Calculated properties

compound, symmetry, case, method, remark, result
Mo-site Si paired with a neighbouring S vacancy in free-standing ML 2H-MoS2, -, -, DFT-HSE06, such values missed their lab check, E(2−/−) - E_VBM 2.45 eV; E_CBM - E(2−/−) -0.23 eV; (-1/-2) charge transition level relative to the vacuum level -3.93 eV
tetragonal HfO2, -, La atom occupying a Hf lattice site, DD-RSH-CAM, "less sure for a partly filled d or f shell; set by a bond between the host's own atoms, which hardly bind the guest; this method missed its lab check", E(−/+) - E_VBM 2.11 eV; E_CBM - E(−/+) 5.23 eV
diamond cubic Si, Fd-3m, "Sn on Si's site next to interstitial C, net spin 1 μB at charge +1 and 0 μB at charge 0", DD-r2SCAN, -, E(0/+) - E_VBM 0.33 eV; E_CBM - E(0/+) 0.82 eV
zinc-blende SiC, -, "C-site vacancy, total spin moment of 1 μB in the +1 charge state and 0 μB in the 0 charge state", DFT-r2SCAN, this method missed its lab check, E(0/+) - E_VBM 1.53 eV; E_CBM - E(0/+) 0.20 eV
OH on Se's site in free-standing monolayer GeSe (puckered), -, -, dielectric-dependent range-separated hybrid r2SCAN, such values missed their lab check, E(−/+) - E_VBM 1.17 eV; E_CBM - E(−/+) 1.48 eV; (+1/-1) charge transition level relative to the vacuum level -4.34 eV
ferroelectric LiTaO3, -, Ni atom occupying a Ta lattice site, G0W0 from r2SCAN + r2SCAN relaxation energies, less sure for a partly filled d or f shell; the host's gap is unsure; not converged with the cell's size; not checked against measurements, E(+/2+) - E_VBM 1.09 eV; E(−/+) - E_VBM 1.27 eV
alpha-Al2O3, "R-3c, rhombohedral", "F atom occupying an O lattice site neighboring an O-site vacancy, total spin moment of 0 μB in the -1 charge state and 1 μB in the -2 charge state", DFT-r2SCAN, the same atoms are lower as another defect; this method missed its lab check, E(2−/−) - E_VBM 7.13 eV; E_CBM - E(2−/−) 0.02 eV
alpha-quartz SiO2, -, "B atom occupying a Si lattice site neighboring a Ge atom occupying a Si lattice site, μ_tot(q = -2) = 1 μB, μ_tot(q = -3) = 0 μB, q = -3 in a metastable atomic configuration", DD-r2SCAN, one charge is never the lowest (negative U); the pair isn't bound at some charges; an unsure charge correction, E(3−/2−) - E_VBM 9.05 eV; E_CBM - E(3−/2−) 1.53 eV
ordered AlSb0.125As0.875, "F-43m, cubic", "Ta interstitial, ordered alloy", r2SCAN with HSE06 band edges, "a lower state may be missing; spin-orbit coupling matters here, and is left out; less sure for a partly filled d or f shell", E(+/2+) - E_VBM 0.90 eV; E_CBM - E(+/2+) 0.76 eV; E(0/+) - E_VBM 1.37 eV; E_CBM - E(0/+) 0.28 eV
A-type La2O3, -, "F atom occupying an O lattice site neighboring a Ge atom occupying a La lattice site, ground-state configuration in each charge state", DFT-HSE06, its two charges lie on unlike sites or axes; not checked against measurements, "E(0/2+) - E_VBM 3.37 eV; dε(+2/0)/dP, referenced to the VBM 10 meV/GPa; pressure coefficient of the depth of the (+2/0) charge transition level below the conduction band edge -4 meV/GPa"
tetragonal GeO2, -, "W atom occupying a Ge lattice site, total spin moment of 1 μB in the +1 charge state and 2 μB in the 0 charge state", DD-r2SCAN, -, E(0/+) - E_VBM 3.82 eV; E_CBM - E(0/+) 1.18 eV
cubic Y2O3, -, "N atom occupying an O lattice site neighboring a Si atom occupying an Y lattice site, ground-state configuration in each charge state", DFT-HSE06, its two charges lie on unlike sites or axes; not checked against measurements, "E(2−/0) - E_VBM 4.91 eV; dε(0/-2)/dP, referenced to the VBM 48 meV/GPa; pressure coefficient of the depth of the (0/-2) charge transition level below the conduction band edge -19 meV/GPa"
ordered Ga0.125Al0.875N, "Cm, monoclinic", "Re atom occupying an Al lattice site, ordered-alloy cell, site 4b, N coordination number 4, mean interatomic distance to these N atoms 1.89 Å", r2SCAN with HSE06 band edges, "spin-orbit coupling matters here, and is left out; less sure for a partly filled d or f shell; a charge may not be stable; an unsure finite-size correction; the host's gap may be too narrow", E(3+/4+) - E_VBM 0.15 eV; E_CBM - E(3+/4+) 5.08 eV
HfSiO4, "I4_1/amd, tetragonal", "Zn atom occupying a Hf lattice site, total spin moment of 1 μB in the +1 charge state and 0 μB in the 0 charge state", DFT-r2SCAN, the same atoms are lower as another defect; the spin is unsure; one charge would lose its carrier to a band; this method missed its lab check, E(0/+) - E_VBM -0.10 eV; E_CBM - E(0/+) 6.10 eV
zincite (ZnO), -, "Bi atom occupying a Zn lattice site, total spin moment of 0 μB in the +3 charge state and 1 μB in the +2 charge state", HISS, this method missed its lab check, E(2+/3+) - E_VBM 0.65 eV; E_CBM - E(2+/3+) 2.81 eV
ordered In0.25Al0.75As, "P-43m, cubic", "Ru atom occupying an Al lattice site, ordered alloy", DFT-HSE06, less sure for a partly filled d or f shell, E(0/+) - E_VBM 0.69 eV; E_CBM - E(0/+) 1.46 eV; E(−/0) - E_VBM 1.40 eV; E_CBM - E(−/0) 0.75 eV